crystal	symmetry	case	functional	remark	result
magnesium interstitial in amorphous Si4O5N2	-	charge state 0, averaged over the lowest-energy site in each cell	HSE06 on r²SCAN geometries	not checked against measurements; a learned potential made the glass	insertion energy relative to an isolated Mg atom -1.92 eV
H_i in a-In-Ga-Zn-O (In:Ga:Zn = 5:1:3)	-	independent structural model 4 with 168 atoms	HISS	a learned potential made the glass; the activation energy is too high, to judge by measurements	effective long-range hopping barrier with the deepest site as energy zero, charge +1 1.25 eV
alpha-Al2O3	R-3c	Mn on Al's site, net spin 4 μB at charge 0 and 5 μB at charge -1	DD-r²SCAN	-	configuration coordinate displacement ΔQ for the 0/-1 transition 1.96 amu^½ Å; largest atomic displacement between the 0 and -1 charge states 0.20 Å
germanium interstitial in amorphous Zr2Al2O7	-	charge state q = +2, arithmetic mean over cells	PBEsol on r²SCAN geometries	not checked against measurements; a learned potential made the glass; a lower path may be missing	migration barrier over 10 Å from the lowest-energy site 2.95 eV
1L MoS2 + 5.7 F nm⁻²	-	recoil ejection of MoF6S2 from the surface, T = 0 K, supercell area 1.40 nm², outward normal recoil of the whole MoF6S2 species, with its Mo atom 2.59 Å deeper than the topmost atom and 1 Mo–S bond to the surface	r2SCAN	-	atoms-in-molecules (AIM) charge on the kicked Mo before the impulse 2.43 e; average net atomic charge (Bader) per S atom bonded to it before the recoil is applied -0.53 e
amorphous Ga-Zn mixed oxide with a molar Ga-to-Zn ratio of 1:2	-	Ga atom (bonded to 4 O; 3.70 Å from the defect) at an O vacancy holding one H (charge -1; as H on metal; the missing O was bonded to 1 Ga and 3 Zn; nearest metals Zn at 1.8 Å, Zn at 1.9 Å, Zn at 1.9 Å, Ga at 2.3 Å and Zn at 3.2 Å)	r2SCAN	such values missed their lab check; a learned potential made the glass; metals trap two of the electrons, and in HSE06 such forms are almost never as stable as charge +1; the sign means little, as η is near 1	quadrupole interaction constant C_Q of the ⁷¹Ga nucleus -13.0 MHz; EFG asymmetry parameter η 0.98
surface-hydroxylated anatase TiO2(001) (4.7 OH_t/nm²)	-	surface O atom (bonded to Ti, and to Ti of the adsorbate; 0.1 Å below the adsorbate-free surface's top heavy atom; one of 2 alike) beside the adsorbed product of the step (O)2Ti(OiPr)2* + H2O → (O)2Ti(OH)(OiPr)* + iPrOH (earlier: Ti(OiPr)4 binds at O-H and loses OiPr as iPrOH, then the grafted group loses OiPr as iPrOH to another O-H), coverage 0.78 × 10¹⁴ cm⁻²	HSE06 ΔSCF on r²SCAN+rVV10 geometries	its lab check passed, but had no case like this; the real surface's full reconstruction is left out; the product may have lower forms	O 1s binding energy (referenced to the vacuum level of the adsorbate-free surface, calibrated to one measured line) 535.86 eV; O 1s core-level shift with respect to the substrate line 0.11 eV
α-quartz SiO2(10-10) with 7.6 vicinal silanols per nm²	-	band of the bend of OH bonded to Si (one mode per cell) at the reacting site before the step O-H* + SiMe3(NMe2) → O-SiMe3* + HNMe2, 1.3 nm² cell	PBEsol	not checked against measurements	per-cell infrared absorption intensity for light polarized normal to the surface 18 km/mol
rearranged form of bare monoclinic HfO2(001), then modified (O replaced by S: 8.5 per nm²)	-	recoil ejection of Hf from the surface, kick along the outward normal to the Hf atom, which has 2 Hf-O and 4 Hf-S bonds to the surface and lies 1.38 Å below the highest atom, 1.06 nm² cell at 0 K, one trajectory after a recoil of 14.1 eV	r²SCAN molecular dynamics	may be off, as the trajectory didn't conserve energy well	off-normal angle of the HfS2 trajectory as it gets clear of the surface 28 degrees; lateral KE of the ejected HfS2 as it comes clear 0.14 eV; internal kinetic energy E_kin,int of HfS2 on clearing the surface 0.90 eV; lattice kinetic energy as the departing HfS2 clears the slab 2.49 eV; maximum substrate atom displacement at the moment of HfS2 escape 1.47 Å
gas-phase dissociative electron attachment e⁻ + SiF2(OtBu) → SiF(OtBu) + F⁻	-	-	CCSD(T)//ωB97X-D3(BJ)	not checked against measurements	thermodynamic threshold energy at 0 K 1.17 eV
m-zirconium(IV) oxide	-	magnesium–titanium defect pair (Mg_Zr–Ti_Zr), charge -2, atom: O with 1 Ti at 1.80 Å, 1 Mg at 2.10 Å and 1 Zr at 2.17 Å, 1.8 Å from the defect	HSE06 ΔSCF on r²SCAN geometries	such values missed their lab check	oxygen 1s core-electron binding energy minus its value at the same site in the defect-free lattice -0.39 eV; O 1s binding energy minus its site-averaged value in the defect-free lattice -0.64 eV
*HCN → *CN + *H over Rh(100)	-	-	r²SCAN+rVV10//rev-vdW-DF2	not checked against measurements	reaction energy with each species adsorbed separately -0.23 eV